Computed values

[PBE, for the best-conducting or the mean polarisation] CaMoPt (space group F-43m), wavelength: 633, thickness: 10: first plasmon energy Ep (best-conducting or mean polarisation) = 3.57 eV